Simulation summary

Crystal  Symmetry  System  Theory  Remark  Result
orthorhombic La₄GaSn₃  Pmm2  Si dopant on a Ga site, on 1 of 4 sublattice sites  r2SCAN  -  a 4.389 Å; b 4.800 Å; lattice parameter c 11.87 Å; average distance from the dopant site to its 2 nearest neighbors 2.883 Å; change in cell volume per atom -0.517 %
In6NP3As2  Cm  -  r2SCAN  -  a 15.27 Å; b 4.112 Å; lattice parameter c 9.802 Å; ρ 5.304 g/cm3; mean nearest-neighbour (NN) spacing 2.445 Å; conventional unit cell angle β 105.8 degrees
trigonal SnPtS₄  P3̄m1  -  r2SCAN+D3(BJ)  -  a 3.600 Å; lattice parameter c 22.07 Å
scheelite-type calcium molybdate  I4₁/a  W dopant on a Mo site, on 1 of 8 sublattice sites  r2SCAN  -  a 5.229 Å; lattice parameter c 11.38 Å; average distance from the dopant site to its 4 nearest neighbors 1.788 Å; change in cell volume per atom 0.048 %
ceria (CeO₂)  -  Re dopant on a Ce site, on 1 of 16 sublattice sites  PBEsol  -  a 5.419 Å; average distance from the dopant site to its 8 nearest neighbors 2.225 Å; change in cell volume per atom 1.154 %
L12 TaRh₃  Pm3̄m  Pb dopant on a Ta site, on 1 of 8 sublattice sites  r2SCAN  -  a 3.879 Å; average distance from the dopant site to its 12 nearest neighbors 2.806 Å; change in cell volume per atom 1.182 %
trigonal Fe₇GaAl₄  P3̄m1  Sn dopant on an Al site (next to 1 Al, 10 Fe and 3 Ga), on 1 of 12 sublattice sites  PBEsol  -  a 4.059 Å; lattice parameter c 10.19 Å; average distance from the dopant site to its 14 nearest neighbors 2.719 Å; change in cell volume per atom 1.841 %
CaPd4Ga6  P-6m2  Al substituting for Ga (11-fold site), 16.7% Al  r2SCAN  -  a 7.342 Å; lattice parameter c 3.986 Å; average distance from the dopant site to its 11 nearest neighbors 2.796 Å; change in cell volume per atom -0.495 %
B2 MnPd  -  Zr dopant on a Mn site, on 1 of 16 sublattice sites  r2SCAN  -  a 3.127 Å; average distance from the dopant site to its 8 nearest neighbors 2.720 Å; change in cell volume per atom 1.775 %
cubic Y₄RhAl  F4̄3m  Ge dopant on an Al site, on 1 of 4 sublattice sites  r2SCAN  -  a 13.50 Å; average distance from the dopant site to its 12 nearest neighbors 3.269 Å; change in cell volume per atom -0.510 %
CoNi4  I4/m  -  r2SCAN  -  a 5.495 Å; lattice parameter c 3.493 Å; ρ 9.248 g/cm3; mean nearest-neighbour (NN) spacing 2.445 Å; separation of the closest pair of atoms 2.444 Å
orthorhombic CsRbMgSn  Amm2  P dopant on a Sn site (site 1 of 2), on 1 of 8 sublattice sites  r2SCAN  -  a 6.679 Å; b 11.75 Å; lattice parameter c 9.124 Å; average distance from the dopant site to its 2 nearest neighbors 2.505 Å; change in cell volume per atom -2.442 %
fluorite-type neptunium dihydride  -  Ti dopant on a Np site, on 1 of 8 sublattice sites  PBEsol  not the ground state  a 5.046 Å; average distance from the dopant site to its 8 nearest neighbors 1.970 Å; change in cell volume per atom -5.449 %
monoclinic NbTi₃O₈  C2/m  -  r2SCAN  -  a 9.320 Å; b 5.961 Å; lattice parameter c 4.660 Å
monoclinic ordered Mg₀.₂₅Zn₀.₇₅S  Cm  -  HSE06  -  a 14.34 Å; b 3.879 Å; lattice parameter c 6.723 Å; ρ 3.505 g/cm3; mean nearest-neighbour (NN) spacing 2.360 Å; conventional unit cell angle β 117.9 degrees
trigonal ordered In₀.₆₂₅Ga₀.₃₇₅Se₀.₆₂₅S₀.₃₇₅  P3m1  P dopant on a S site (site 1 of 3), on 1 of 9 sublattice sites  r2SCAN+D3(BJ)  -  a 3.866 Å; lattice parameter c 32.58 Å; average distance from the dopant site to its 3 nearest neighbors 2.374 Å; change in cell volume per atom -0.456 %
Pt4Pd4Bi  I4/mmm  -  r2SCAN  -  a 8.519 Å; lattice parameter c 3.966 Å; ρ 16.33 g/cm3; mean nearest-neighbour (NN) spacing 2.778 Å; separation of the closest pair of atoms 2.764 Å
trigonal Cr₄VTe₈  P3̄m1  -  PBEsol  -  a 7.750 Å; lattice parameter c 5.900 Å
triclinic InNH₅OF₄  P1̄  -  r2SCAN  doubtful  a 5.753 Å; b 6.190 Å
orthorhombic ZnNa₂SiSe₄  Fmm2  -  PBEsol  -  a 7.783 Å; b 7.787 Å; lattice parameter c 13.65 Å; ρ 3.654 g/cm3; mean nearest-neighbour (NN) spacing 2.446 Å; average distance between Zn and its 4 nearest neighbours 2.480 Å
tetragonal lead titanate  -  Ga dopant on a Pb site, 25% Ga-doped  r2SCAN  -  a 3.818 Å; lattice parameter c 4.548 Å; change in cell volume per atom 1.589 %
rhombohedral TiV₇  R3̄m  Hf dopant on a Ti site, on 1 of 4 sublattice sites  PBEsol  -  a 8.476 Å; lattice parameter c 10.40 Å; average distance from the dopant site to its 14 nearest neighbors 2.837 Å; change in cell volume per atom 1.091 %
monoclinic ordered Ta₀.₂₅Nb₀.₇₅As₀.₂₅P₀.₇₅  Cm  -  r2SCAN  -  a 15.30 Å; b 3.371 Å; lattice parameter c 12.00 Å
Zn3SeTe2  Pmm2  Bi substituting for Te (site 2 of 3), 1 in 8  r2SCAN  -  a 4.168 Å; b 12.76 Å; lattice parameter c 6.011 Å; average distance from the dopant site to its 4 nearest neighbors 2.680 Å; change in cell volume per atom 0.439 %
tetragonal strontium orthostannate (Sr₂SnO₄)  P4₂/ncm  S dopant on an O site (site 2 of 3), on 1 of 16 sublattice sites  r2SCAN  -  a 5.989 Å; lattice parameter c 12.29 Å; average distance from the dopant site to its 2 nearest neighbors 2.399 Å; change in cell volume per atom 5.736 %
rhombohedral Pt₃Pd₅  R3̄m  Au dopant on a Pd site (site 3 of 3), on 1 of 20 sublattice sites  r2SCAN  -  a 5.538 Å; lattice parameter c 13.64 Å; average distance from the dopant site to its 12 nearest neighbors 2.792 Å; change in cell volume per atom 0.520 %
orthorhombic Ca₂Zn₃GaGe₄  C222  Bi dopant on a Ge site (site 1 of 3), on 1 of 12 sublattice sites  r2SCAN  -  a 6.280 Å; b 6.238 Å; lattice parameter c 10.33 Å; average distance from the dopant site to its 4 nearest neighbors 2.798 Å; change in cell volume per atom 3.209 %
Th2NAsO  P3m1  -  HSE06  -  a 4.043 Å; lattice parameter c 6.969 Å
rhombohedral MgMnC₂O₆  R3̄  Cu dopant on a Mn site, on 1 of 4 sublattice sites  r2SCAN  -  a 4.685 Å; lattice parameter c 15.16 Å; average distance from the dopant site to its 6 nearest neighbors 2.143 Å; change in cell volume per atom -1.373 %
monoclinic Fe₃Pt₅  C2/c  Al dopant on a Fe site (next to 4 Fe and 8 Pt), on 1 of 12 sublattice sites  r2SCAN  -  a 10.44 Å; b 9.524 Å; lattice parameter c 5.213 Å; average distance from the dopant site to its 12 nearest neighbors 2.701 Å; change in cell volume per atom 0.161 %
ScPt2In  P4/mmm  -  r2SCAN  -  a 3.456 Å; lattice parameter c 5.911 Å; ρ 12.94 g/cm3; mean nearest-neighbour (NN) spacing 2.853 Å; separation of the closest pair of atoms 2.850 Å
trigonal SnGe₈Si₃  P3m1  As dopant on a Ge site (site 1 of 8), on 1 of 32 sublattice sites  r2SCAN  -  a 4.021 Å; lattice parameter c 19.82 Å; average distance from the dopant site to its 4 nearest neighbors 2.498 Å; change in cell volume per atom 0.424 %